| Formula | Symmetry | Case | Functional | Remark | Result |
|---|---|---|---|---|---|
| B4MoNbTa2 | Amm2 | V_{B}⁰ center (site 1 of 3), calculated in a cell of 24 atoms | PBEsol | - | reflectance at 589 nm 52.91 %; refractive index at 589 nm 3.266; k at 589 nm 3.089; refractive index at 193 nm 1.896; k at 193 nm 2.258 |
| vanadium monoselenide | Pnma | - | SCAN | - | reflectance at 589 nm 46.95 %; refractive index at 589 nm 3.386; k at 589 nm 2.509; refractive index at 193 nm 1.748; k at 193 nm 2.282 |
| Hf2TiIr2PdZnIn2 | Amm2 | - | PBEsol | - | reflectance at 589 nm 53.45 %; refractive index at 589 nm 3.406; k at 589 nm 3.139; refractive index at 193 nm 1.473; k at 193 nm 2.177 |
| BaSi4O9 | P-6c2 | Ga substituting for Si (6-fold site), 1 in 8 | TASK | - | reflectance at 589 nm 2.863 %; refractive index at 589 nm 1.400; k at 589 nm 0.072; refractive index at 193 nm 1.630; k at 193 nm 0.001 |
| Sc2SnO2 | I4/mmm | - | MGGAC | - | reflectance at 589 nm 21.16 %; refractive index at 589 nm 2.183; k at 589 nm 0.971; refractive index at 193 nm 1.330; k at 193 nm 1.111 |
| hexagonal-diamond germanium | P6_3/mmc | Be_{Ge} center, 6.25% Be doping | mBJ | - | reflectance at 589 nm 33.34 %; refractive index at 589 nm 3.643; k at 589 nm 0.551; refractive index at 193 nm 0.961; k at 193 nm 2.607 |
| MoSe8VW2 | P2 | - | rev-vdW-DF2 | - | reflectance at 589 nm 38.88 %; refractive index at 589 nm 3.355; k at 589 nm 1.729; refractive index at 193 nm 1.600; k at 193 nm 1.873 |
| ordered Zr0.25Ti0.75NH | I4mm | - | MS0 | - | reflectance at 589 nm 33.81 %; refractive index at 589 nm 3.719; k at 589 nm 0.453; refractive index at 193 nm 2.261; k at 193 nm 1.690 |
| AsNa6PS8 | Pm | - | HSE06 | - | reflectance at 589 nm 9.701 %; refractive index at 589 nm 1.905; k at 589 nm 0.000; refractive index at 193 nm 2.060; k at 193 nm 0.931 |
| Al3CuGe2Mg3 | P-62m | - | PBEsol | - | reflectance at 589 nm 69.37 %; refractive index at 589 nm 3.445; k at 589 nm 5.023; refractive index at 193 nm 0.439; k at 193 nm 2.205 |
| Pt4Sc2Zn3 | C2/m | - | PBEsol | - | reflectance at 589 nm 54.52 %; refractive index at 589 nm 3.226; k at 589 nm 3.243; refractive index at 193 nm 1.558; k at 193 nm 2.205 |
| AuCuSn | P4/nmm | - | r2SCAN | doubtful: two programs disagree under PBEsol | reflectance at 589 nm 76.77 %; refractive index at 193 nm 0.985 |
| GaIn2N3 | P31m | V_{Ga}⁰ center, calculated in a cell of 36 atoms | r2SCAN | - | reflectance at 589 nm 18.49 %; refractive index at 589 nm 2.400; k at 589 nm 0.467; refractive index at 193 nm 2.059 |
| Ag7Au4In4Ni | P-43m | - | r2SCAN | - | reflectance at 589 nm 67.49 %; k at 589 nm 3.762; k at 193 nm 1.438 |
| BaS5SnSr3 | Cm | - | HSE06 | doubtful | reflectance at 589 nm 28.02 %; refractive index at 589 nm 3.244; k at 589 nm 0.120 |
| F6RbTc | R-3m | - | r2SCAN | - | reflectance at 589 nm 7.233 %; refractive index at 589 nm 1.736; k at 589 nm 0.001; refractive index at 193 nm 1.357; k at 193 nm 0.004 |